Computed values

Formula; System; Functional; Remark; Energy of the reaction-path end point relative to the neutral dangling bond and HCl at infinite separation [eV]
unsaturated bond on a Ga atom bonded to three N atoms, close to the interface of SiO2 on the polar faces of GaN; 0.7 Å into the GaN from interface 1, the Ga face, (0001), of GaN against SiO2, total charge 0, reaction: Ga• + HCl → Ga-Cl + H; RPBE; "one path at one site in one model; the released atom ends up bonded, not free; an end point may not be fully relaxed; not checked against measurements"; 2.06